Calculated properties

oxygen vacancy in low-density amorphous InGaZnO4 (5.24 g/cm³), 168-atom cell, configuration 6, Fermi energy at the conduction band edge, ½O2 reference by DD-PBE0 (remark: a learned potential made the glass; not checked against measurements) -> defect formation energy at the lowest-energy site, q = 0 2.49 eV
pair of neutral Zn and Sn atoms in vacuum, lowest-lying state found, classical elastic scattering, repulsive part of the interaction, vs. relative kinetic energy by scalar-relativistic PBE0 (remark: not checked against measurements) -> momentum transfer cross-section σmt at a collision energy of 100 eV 4.44 Å², momentum transfer cross-section σmt at a collision energy of 300 eV 2.86 Å², momentum transfer cross-section σmt at a collision energy of 1000 eV 1.56 Å², momentum transfer cross-section σmt at a collision energy of 3000 eV 0.823 Å²
non-crystalline In–Ga–Zn oxide with [In]:[Ga]:[Zn] = 3:1:1, O atom (bonded to 2 In and 2 Zn; 3.83 Å from the defect) at interstitial H (charge -1; as H on metal; nearest metals Ga at 1.7 Å, In at 1.8 Å, Zn at 2.7 Å, In at 3.2 Å and In at 3.3 Å) by r2SCAN (remark: not checked against measurements; a learned potential made the glass; usually not the lowest form at this charge; without the cell's charged background, about 0.2 eV higher per unit of positive charge; with the core hole its sign may differ) -> O 1s BE shift (initial state only) vs. mean O BE of the defect-free film -0.22 eV, initial-state O 1s core-level shift (CLS) from the same atom's binding energy in the pristine structure -0.03 eV
Li2AgIn (F-43m) by PBEsol (remark: not checked against measurements) -> ballistic-limit conductance per cross-sectional area, current crossing the (001) plane 0.790 ×10¹⁵ S/m², ballistic-limit conductance per cross-sectional area, current crossing the (110) plane 0.767 ×10¹⁵ S/m², ballistic-limit conductance per cross-sectional area, current crossing the (111) plane 0.790 ×10¹⁵ S/m², mean ballistic G/A, averaged over all planes 0.782 ×10¹⁵ S/m²
R3m-phase InGaZnO4 doped on the In site at Nb/(Nb + In) = 11.1 at.% (1.4×10²¹ Nb atoms/cm³), Ga/Zn layer-ordered crystal, periodic neutral dopants on Cs sites, pristine r2SCAN cell, no SOC by LAK on r2SCAN geometries (remark: not checked against measurements; another form is close in energy, and other methods may prefer it) -> mean energy of the lowest majority-spin Nb d level in the conduction band (above the valence band edge) 2.28 eV, bottom of the lowest majority-spin Nb d level in the conduction band (above the valence band edge) 2.21 eV, top of the lowest majority-spin Nb d level in the conduction band (above the valence band edge) 2.33 eV, electron occupancy of the lowest spin-up (majority) Nb d level in the conduction band 100 %, share on Nb of the lowest majority-spin Nb d level in the conduction band 76 %
a (110) superlattice of rock-salt MgO and BeO, 7 and 1 cation planes in turn, stress-free, space group Pm, pseudocubic axes a ≤ b, single domain at 0 K and fixed strain by r2SCAN+rVV10 with PBEsol's Born charges and ε∞ (remark: not checked against measurements; r2SCAN+rVV10 misses the rise in permittivity seen in real (Be,Mg)O films) -> mean out-of-plane relative permittivity over a field sweep of ±1 MV cm⁻¹ 8.90, P(1 MV/cm) − P(0) normal to the layers 0.70 μC/cm2, stored energy density at an out-of-plane field of 1 MV/cm 0.35 J/cm³
pseudomorphic Al on bare MgO(100) by rev-vdW-DF2 (remark: the same calculation in r2SCAN+rVV10 missed its lab check on wetting; a layer relaxed to another structure in this method) -> ΔEf (ML 3) per atom vs. unstrained bulk metal 0.05 eV
silicon, substitutional O atom (O_Si), most favourable atomic arrangement for each defect charge by r2SCAN -> relaxation volume for q = -1, EF at the VBM -11.2 Å³, relaxation volume at charge -1, Fermi level at the bottom of the conduction band -8.4 Å³, (dE_f/dε_∥)_min over orientations, (001) biaxial strain, tension positive, q = -1, EF = E_VBM 16 meV/%, maximum dE_f/dε over defect orientations for biaxial tensile strain in the (001) plane, q = -1, EF at the VBM 226 meV/%, strain derivative of the defect formation energy for uniaxial stress along [110] (tensile strain positive), charge state -1, EF at the VBM, minimum over defect orientations 8 meV/%, maximum strain derivative of the defect formation energy over orientations, uniaxial tension along [110], charge state -1, Fermi level at the VBM 164 meV/%
Si–Si bond rupture in aqueous medium with F⁻ as the etching species (silicon represented by the cluster SiH2F–SiH3), microsolvated by 3 extra waters, 1 mol/L etchant, associative route, not the most favorable path found by ωB97M-V/C-PCM//B3LYP-D4 (remark: this method missed its lab check; rough, as a constrained structure stands in for a saddle) -> Gibbs free energy of activation ΔG‡ at 25 °C for the greatest climb from the reactants or any previously reached minimum 64.7 kJ mol⁻¹
a-SiO2 (4.1 OH/nm²), reaction [C4H9O3P]H* + HfI4 → [C4H9O3P]HfI3* + HI at a full inhibitor layer of butylphosphonic acid (bound by BuPO3H2 + OH* → PC4H10O3* + H2O; 3.4 per nm²), supercell area of 1.45 nm² by r2SCAN+rVV10 (remark: one patch of a glass that a learned potential made; the slab has a lower form) -> d(H–I) of the reacting pair at the TS 1.79 Å, d(Hf–O) of the reacting pair at the TS 2.17 Å, d(O–H) of the reacting pair at the TS 1.36 Å, d(Hf–I) of the reacting pair at the TS 3.64 Å
the gas-phase reaction AsEt3 + HF → AsEt2F + C2H6 by ωB97M(2)//PBE0-D3(BJ) -> ΔH_298K for the reaction -51.6 kJ mol⁻¹
4H-silicon carbide (P63mc), O–O complex (O_C–O_C), 4H structure, charge state 0, at the carbon site coordinated by 4 silicon atoms at 1.88 to 1.90 Å by r2SCAN -> net Bader charge of one carbon atom located 3.9 Å from the centre of the defect -2.72 e, net Bader charge of one carbon atom located 4.0 Å from the centre of the defect -2.73 e, net Bader charge of one carbon atom located 4.2 Å from the centre of the defect -2.74 e, net Bader charge of one carbon atom located 4.7 Å from the centre of the defect -2.74 e
clean monoclinic ZrO2(-111), ordered monolayer of the carboxylic acid C13H26O2 (R-COOH → RCOO* + H*, R = dodecyl, H* on a surface anion), 4.51 × 10¹⁴ molecules/cm², 2 per cell by optB88-vdW on rev-vdW-DF2 geometries (remark: not checked against measurements) -> grafting energy per molecule from the vapour onto the ungrafted surface (favourable when negative) -3.37 eV
the gas-phase dissociative ionization e⁻ + Si(SiMe3)F3 → SiF3 + SiMe3⁺ + 2 e⁻ by ωB97M-V//ωB97X-D3(BJ) (remark: not checked against measurements) -> thermochemical reaction threshold ΔE(0 K) 9.88 eV
silicon vacancy at the silicon/titanium-terminated (001) face of TiSi2 in the C49 structure, unreconstructed by r2SCAN (remark: not checked against measurements; this ideal face wouldn't be stable in equilibrium) -> attempt frequency ν0 (Vineyard) along [100] 12 THz, ν_imag at the saddle point (magnitude), along [100] 1.2 THz
MoOCl2 adsorbed on Si-terminated hexagonal MoSi2(10-11) by detailed balance with unit sticking on RPBE//rev-vdW-DF2 (remark: the same calculation in rev-vdW-DF2 missed its lab check on binding energies) -> desorption rate constant at 200 °C, log10(k/s⁻¹) -8.6, desorption rate constant at 300 °C, log10(k/s⁻¹) -3.8, desorption rate constant at 400 °C, log10(k/s⁻¹) -0.5
zirconium nitride (Fm-3m), Cl bound to the N vacancy by r2SCAN+rVV10 on rescaled r2SCAN geometries (remark: not checked against measurements; the small cell strains the interstitial, raising its energy) -> log10 of the vacancy concentration per host atom required to trap 50% of the Cl at 100 °C -75.4, log10 of the vacancy concentration per host atom required to trap 50% of the Cl at 400 °C -41.6, log10 of the vacancy concentration per host atom required to trap 50% of the Cl at 800 °C -25.9
titanium nitride (Fm-3m), uniaxial tension along [100] superimposed on a constant hydrostatic tensile stress of 2 GPa, other stress components relaxed, stress and strain relative to the hydrostatic state by r2SCAN (remark: not checked against measurements; approximate; only a few wavevectors were tested) -> critical true stress σc (phonon instability occurs first) 26.9 GPa, nominal tensile strain at the onset of instability 7.5 %
gas-phase DEA reaction PbH3 + e⁻ → PbH2⁻ + H by B2GP-PLYP-D3(BJ)//ωB97X-D3(BJ) (remark: not checked against measurements) -> thermochemical reaction threshold ΔE(0 K) 0.23 eV
the gas-phase dissociative electron attachment e⁻ + Mg(NH2)(OtBu) → Mg(NH2)⁻ + OtBu by PBE0-D3(BJ)//ωB97X-D3(BJ) (remark: not checked against measurements) -> thermochemical reaction threshold ΔE(0 K) 2.93 eV
fcc Ir(311) with a flat, clean surface, primitive surface cell by PBEsol + Boltzmann transport (remark: the same calculation in r2SCAN missed its lab check) -> diffusivity of surface scattering, 1 - p (0 if perfectly specular) 0.710, surface-scattering contribution to the resistivity–thickness product per surface, thick-film limit, averaged over current directions 5.11 μΩ cm nm, Δρ·d per surface, thick-film limit, I ∥ [01-1] 3.58 μΩ cm nm, Δρ·d per surface, thick-film limit, I ∥ [2-3-3] 6.64 μΩ cm nm, unrelaxed 1 − p, with p the Fuchs specularity parameter (0 for specular reflection) 0.712, thickness-normalized surface resistivity contribution, Δρ·t per surface, thick film, hypothetical perfectly diffuse surface 7.20 μΩ cm nm
non-crystalline In–Ga–Zn oxide with [In]:[Ga]:[Zn] = 1:2:1, O atom (neighbours Zn at 1.93 Å (which has 5 O), Zn at 1.99 Å (4 O), Zn at 2.02 Å (4 O), In at 2.22 Å (4 O); 2.91 Å from the defect) at an O vacancy holding one H (charge 0; as H on metal; the missing O was bonded to 1 In, 2 Ga and 1 Zn; nearest metals Ga at 1.7 Å, In at 1.8 Å, Ga at 2.1 Å, Zn at 2.6 Å and Zn at 3.6 Å) by r2SCAN (remark: not checked against measurements; a learned potential made the glass; this form is never the stable one in HSE06) -> ¹⁷O isotropic hfcc -38.7 MHz, smallest-magnitude principal component of the oxygen-17 hyperfine interaction -29.3 MHz, intermediate-magnitude principal value of the ¹⁷O hyperfine tensor -29.3 MHz, ¹⁷O hyperfine principal value (largest in magnitude) -57.6 MHz
gas-phase reaction Al(acac)I2 → AlI2 + acac, acac: acetylacetonate by a collision-limit estimate on r2SCAN-D4//PBE0-D3(BJ) with Lindemann falloff (remark: not checked against measurements) -> log₁₀ kub (s⁻¹), upper bound at T = 300 °C and p(N2) = 100 Pa -28.5
the gas-phase ligand exchange SiCl4 + SiH4 → SiHCl3 + SiH3Cl by CCSD(T)//ωB97X-D3(BJ) (remark: not checked against measurements) -> 298 K reaction enthalpy -0.2 kJ mol⁻¹